* Ga2TiZr2 [P4/mbm]: DFT-PBEsol electronic density of states near the Fermi level (within about 0.2 eV) 1.094 states/eV per atom, spin polarization near the Fermi level 1.41 %, highest spin moment of any atom 0.591 μB
* Sb5SeY6(0 1 0) surface [C2/m], thickness t = 19.2 Å: DFT-HSE06 work function Φ 3.83 eV